Within DFT (PBEsol), Al7P3As4 [P1, no. 1] is found to have a calculated largest spacing between adjacent energy levels near the Fermi level of 1.292 eV and a calculated ε(lowest unoccupied) − ε(highest occupied) of 1.292 eV.
Within DFT (LDA), a (110) thin film of zirconium ruthenium oxide Zr3RuO (~9 Å thick, indexed on the ordered crystal's axes, outermost Zr replaced by Hf) is found to have an electronic density of states near the Fermi level (within about 0.2 eV) of 0.795 states/eV per atom.
Within HSEsol, the (110) surface of fluorite-type radium fluoride (11.2 Å thick) is found to have a conduction band minimum below the vacuum level of 0.7 eV.
Within MS-B86bl, a neutral niobium-on-tungsten antisite (Nb_W) (next to 1 Mo, 4 Nb, 3 Ta and 6 W) in ordered Ta0.25Nb0.75W0.75Mo0.25 [R3m, no. 160] (32-atom supercell, elemental reference states) (remark: doubtful: it includes the strain energy of another functional's geometry) is found to have an E_form of 0.1 eV.
A substitutional tin impurity at the aluminum site (Sn_Al) (site 3 of 3) in Al6As5Sb [P-4m2, no. 115] (1 out of 12) was studied in optB86b-vdW (remark: doubtful: it includes the strain energy of another functional's geometry), where its energy of substitution equals 1.5 eV.
A substitutional phosphorus impurity at the antimony site (P_Sb) in a sheet of SbBO3 (1 out of 6) was studied in hybrid DFT (HSE06) (remark: doubtful), where its conduction band minimum below the vacuum level equals 2.1 eV.
Within PET-OMat-S (machine-learned potential), Nb6Mo5Cu [Immm] is found to have a ΔEf of 0.0 eV/atom.
Within HISS+SOC, a nanosheet of WMo2S4Te2 [Cm, no. 8] (thickness of 2 layers) is found to have a conduction band minimum below the vacuum level of 3.8 eV.
Within vdW-DF3-opt1, intermetallic W7Ag [Cmmm, no. 65] is found to have an electronic density of states near the Fermi level (within about 0.2 eV) of 0.502 states/eV per atom.
Within vdW-DF2, a neutral H interstitial in Nb4Ru [P-1] (35-atom cell, Ru-rich) (remark: doubtful: it includes the strain energy of another functional's geometry) is found to have an E_form of 0.4 eV.
Mn substituting for Cr in Zr2Cr3Si [P63/mmc] (1 in 18) was studied in r²SCAN+rVV10, where its electronic density of states near the Fermi level (within about 0.4 eV) equals 0.829 states/eV per atom.
intermetallic Rh4NiIn5 [P4/mmm, no. 123] was studied in DFT (LDA) (remark: doubtful: it includes the strain energy of another functional's geometry), where its ΔEf equals -0.4 eV/atom.
Mg2GeSi2O8 [C2/m, no. 12] was studied in DFT (PBEsol), where its me* equals 0.42 m_e.
Within DFT (LDA), intermetallic Ta2Nb2W5 [Immm, no. 71] is found to have a calculated energy gap of 0.0 eV.
The (010) surface of ordered In0.2Ga0.6Al0.2Sb [Cm, no. 8] (6.6 Å thick) was studied in GAM, where its E_vac − E_VBM equals 4.6 eV.
intermetallic Pd3Au2In2Sn [R3m, no. 160] was studied in DFT (PBEsol), where its atomic volume equals 19 Å³/atom.